Simulation summary

gaseous Cr(PF3), name: (trifluorophosphine)chromium / r²SCAN-D4//ωB97X-D3(BJ) (remark: not checked against measurements) / IP_vert: 6.55 eV / adiabatic ionisation energy: 6.36 eV / electron affinity (vertical): 0.26 eV / EA (adiabatic): 0.64 eV / first VDE of the corresponding monoanion: 0.73 eV
gaseous LiF, name: lithium fluoride / CCSD(T)//ωB97X-D3(BJ) (remark: not checked against measurements) / IP_vert: 11.53 eV / adiabatic ionisation energy: 11.00 eV / electron affinity (vertical): 0.34 eV / first VDE of the corresponding monoanion: 0.38 eV